{"formula": "Cu3AgSn2S4Se2", "sg": "P1, no. 1", "xc": "DFT-HSE06", "calculated band gap [eV]": 0.66}
{"formula": "InCrBF6", "sg": "P1, no. 1", "case": "parallel spin configuration", "xc": "LDA+U", "volume [Å³ per atom]": 14.9}
{"formula": "CrPt2Sn", "sg": "Fm-3m, no. 225", "xc": "DFT-PBEsol", "remark": "not the ground state", "density [g/cm³]": 14.46, "mean distance to the nearest neighbour [Å]": 2.755, "lattice constant a [Å]": 6.363, "mean distance from the Pt site to its 8 nearest neighbours [Å]": 2.755}
{"formula": "Ba2MnTeO6", "sg": "P4/mmm, no. 123", "case": "ordering with P4/mmm symmetry, 33% of pairs unlike", "xc": "DFT-r2SCAN", "density [g/cm³]": 6.626, "mean distance to the nearest neighbour [Å]": 2.169}
{"formula": "GaAsAl4N2P4", "sg": "Cm, no. 8", "xc": "DFT-HSE06", "density [g/cm³]": 3.232, "mean distance to the nearest neighbour [Å]": 2.044, "lattice constant a [Å]": 6.181, "lattice constant b [Å]": 10.72, "lattice constant c [Å]": 6.473, "β of the conventional cell [°]": 104.3}
{"formula": "Ni2PdCuSn4", "sg": "P-3m1, no. 164", "xc": "SevenNet-l3i5 (machine-learned potential)", "elastic constant C44 [GPa]": 41.63, "Poisson's ratio (Hill average)": 0.407, "longitudinal speed of sound in a polycrystal [km/s]": 3.805, "transverse speed of sound in a polycrystal [km/s]": 1.509, "elastic Debye temperature [K]": 192.0}
{"formula": "Li2CdPbO4", "sg": "P2/m, no. 10", "xc": "DFT-PBEsol", "remark": "doubtful: it relaxed to a cell whose proportions differ from the given one's by over 8%", "volume [Å³ per atom]": 11.6}
{"formula": "ordered Al0.5Ga0.5", "sg": "R-3m, no. 166", "xc": "MACE-MPA-0 (machine-learned potential)", "volume [Å³ per atom]": 17.3}